Simulation summary

r²SCAN run on AgCu4 (P4/nmm), (110) surface, 7.6 Å film (remark: doubtful: this method may have relaxed the cell to another structure than the given one) finished: surface energy = 1.44 J m⁻²
BEEF-vdW run on As5Hf2PY4 (Cm, monoclinic) finished: volume = 22.6 Å³/atom
rVV10 run on Se2TaTe2W (P3m1, trigonal), neutral Se antisite on the Te site (SeTe) (site 4 of 4), pure-element reservoirs, 36-atom supercell finished: E_form = -0.68 eV
r²SCAN run on Ge3Si6Sn (I-4m2, tetragonal), In dopant on a Si site (InSi) (next to 2 Ge and 2 Si), 1 out of 30 finished: calculated maximum bandgap in the neighbourhood of the Fermi energy = 0.375 eV, calculated HOMO-LUMO energy gap ΔE_HL = 0.000 eV